DFT results

Q: What does rev-vdW-DF2 give for Nb in place of one Co atom in the top plane of the Co/Si-terminated CoSi2(110) surface (remark: this method missed its lab check on pure metals; reference state: metastable, as the impurity lies lower away from the site)?
A: The segregation energy E$_{seg}$ with respect to the same type of site at a depth of 3.8 Å (negative if this site is favoured) is -1.20 eV.

Task: estimate the r²SCAN (VASP) result for Mg on Al's site at the intrinsic stacking fault on (111) in AlN (F-43m) (charge -1) (remark: not checked against measurements; uncertain by about 0.02 eV from the potential step across the fault).
Answer: dopant segregation energy at the site closest to the fault plane, taken from the side of the polar fault with the lower dopant energy, negative values meaning segregation is favored 0.255 eV and minimum segregation energy over sites near the planar fault, for the side of the polar fault on which the defect has the lower energy, negative if bound to the fault -0.022 eV

Q: What does RPBE on r²SCAN geometries give for the Ti vacancy at the unstable stacking fault for 1/3[-12-10](10-10) slip in hexagonal Ti (P6$_{3}$/mmc) (remark: not checked against measurements; the defect leaves one of the sites that were tried; this method finds another magnetic state)?
A: The segregation energy at the site closest to the fault plane (negative = bound) is -0.555 eV.

Task: estimate the r²SCAN (VASP) result for substitutional As solute on the B site at a coherent (111) twin boundary in cubic BP (F-43m) (twinned by rotation, not reflection, net charge 0) (remark: not checked against measurements).
Answer: segregation energy at the site closest to the fault plane (negative = bound) 0.181 eV, ΔE$_{seg}$ (most favorable site near the fault, negative = segregation favored) -0.038 eV and change in the fault energy per 1% of sites (of the B sites, estimated for a dilute random solution) 9.2 mJ/m²

Task: estimate the r2SCAN result for substitutional W on the Ru sublattice at an anti-phase boundary on (110) in cubic RuAl (Pm-3m) (R = 1/2[1-11], after in-plane sliding away from the ideal structure) (remark: not checked against measurements; the reference site may not be converged).
Answer: segregation energy at the site closest to the fault plane (negative = bound) -0.257 eV

Task: estimate the RPBE on rescaled rev-vdW-DF2 geometries result for Al-terminated NiAl(100) with one Al atom in the surface plane replaced by Ga (remark: the same calculation in rev-vdW-DF2 missed its lab check on pure metals).
Answer: segregation energy E$_{seg}$ with respect to the same type of site at a depth of 5.7 Å (negative if this site is favoured) -0.51 eV

Task: estimate the PBEsol on r²SCAN geometries result for Ru replacing Zr at the metal-centered coherent twin boundary (cations on the twin plane), (111), in cubic ZrN (Fm-3m) (remark: not checked against measurements; the reference site may not be converged; a lower structure may be missing).
Answer: segregation energy at the site closest to the fault plane (negative = bound) -0.553 eV

Task: estimate the r²SCAN (VASP) result for substitutional La solute on the Ag site at a coherent (111) twin boundary in cubic Ag (Fm-3m) (remark: not checked against measurements).
Answer: segregation energy at the site closest to the fault plane (negative = bound) -0.023 eV and ΔE$_{seg}$ (most favorable site near the fault, negative = segregation favored) -0.024 eV

Task: estimate the HSE06 on r²SCAN geometries (VASP) result for P-site O at the (111) ISF in cubic AlP (F-43m) (q = +1) (remark: not checked against measurements; uncertain by about 0.005 eV from the potential step across the fault).
Answer: dopant segregation energy at the site closest to the fault plane, taken from the side of the polar fault with the lower dopant energy, negative values meaning segregation is favored 0.002 eV and minimum segregation energy over sites near the planar fault, for the side of the polar fault on which the defect has the lower energy, negative if bound to the fault -0.041 eV

Q: What does rev-vdW-DF2 give for Si-terminated C49-TiSi$_{2}$(021) with one Ti atom 1.0 Å below the surface replaced by S (a < c < b setting, S displaced off-site) (remark: this method missed its lab check on pure metals; the real surface would probably be partly covered by its own adatoms; metastable, as the impurity lies lower away from the site; reference state: metastable, as a structure with a displaced host atom lies lower)?
A: The segregation energy E$_{seg}$ with respect to the same type of site at a depth of 4.5 Å (negative if this site is favoured) is -1.87 eV.

Task: estimate the RPBE on r²SCAN geometries result for Ir_W at the unstable stacking fault along the 1/2[11-1] slip path on (112) in cubic W (Im-3m) (remark: not checked against measurements).
Answer: segregation energy at the site closest to the fault plane (negative = bound) -1.259 eV

Q: What does BEEF-vdW on rescaled rev-vdW-DF2 geometries give for a single scandium solute atom on a substitutional site 1.2 Å below the (110) surface of rhodium (remark: the same calculation in rev-vdW-DF2 missed its lab check on pure metals; reference state: run without spin, though it may be magnetic)?
A: The segregation energy E$_{seg}$ with respect to the same type of site at a depth of 5.2 Å (negative if this site is favoured) is -0.29 eV.

Q: What does PBEsol on r²SCAN geometries give for Ir on Hf's site at the I2 stacking fault on (0001) in Hf (P63/mmc) (remark: not checked against measurements; a lower structure may be missing)?
A: The segregation energy at the site closest to the fault plane (negative = bound) is -0.072 eV and the ΔE$_{seg}$ (most favorable site near the fault, negative = segregation favored) is -0.196 eV.

Q: What does PBEsol on r²SCAN geometries give for scandium on an osmium site at an I2-type (0001) stacking fault in hexagonal Os (P6$_{3}$/mmc) (remark: not checked against measurements)?
A: The segregation energy at the site closest to the fault plane (negative = bound) is -0.647 eV.

Task: estimate the PBEsol on r²SCAN geometries result for As on Pt's site at the coherent twin boundary on (111) in Pt (Fm-3m) (remark: not checked against measurements).
Answer: segregation energy at the site closest to the fault plane (negative = bound) -0.048 eV

Task: estimate the r²SCAN+rVV10 on rescaled rev-vdW-DF2 geometries result for Nb in place of one Si atom 2.6 Å below the Si-terminated MnP-type RhSi(011) surface (axes b < a < c) (remark: the same calculation in rev-vdW-DF2 missed its lab check on pure metals; reference state: a whole plane shifted sideways, so it may depend on the slab's size).
Answer: segregation energy E$_{seg}$ with respect to the same type of site at a depth of 4.2 Å (negative if this site is favoured) -0.84 eV

Q: What does RPBE on rescaled rev-vdW-DF2 geometries give for Mo in place of one N atom in the top plane of the N-terminated ε-TaN(10-11) surface (Mo relaxes off the site) (remark: the same calculation in rev-vdW-DF2 missed its lab check on pure metals; reference state: metastable, as a structure with a displaced host atom lies over 1 eV lower)?
A: The segregation energy E$_{seg}$ with respect to the same type of site at a depth of 4.8 Å (negative if this site is favoured) is -4.80 eV.

Task: estimate the r2SCAN result for Zn-site Al at the (111) ISF in cubic ZnS (F-43m) (q = +1) (remark: not checked against measurements).
Answer: dopant segregation energy at the site closest to the fault plane, taken from the side of the polar fault with the lower dopant energy, negative values meaning segregation is favored 0.003 eV and minimum segregation energy over sites near the planar fault, for the side of the polar fault on which the defect has the lower energy, negative if bound to the fault -0.010 eV